Ru5Co (P-3m1, No. 164), -1.5% (0001) biaxial strain by PBE → volume per atom 13.0 Å^3/atom
In2GaSe4, nanosheet, +1.5% equibiaxial in-plane strain by PBE+D3(BJ) (remark: doubtful) → WF 4.11 eV
HfZrTi2S8 (Pm, No. 6), -3.6% (001) biaxial strain by PBE → theoretical E_g (direct) 0.379 eV
PbSrRu2O6 (Imm2, No. 44) by SevenNet-l3i5 (machine-learned potential) → minimum optical phonon frequency ω_min at the Γ point (imaginary modes negative) 71.91 1/cm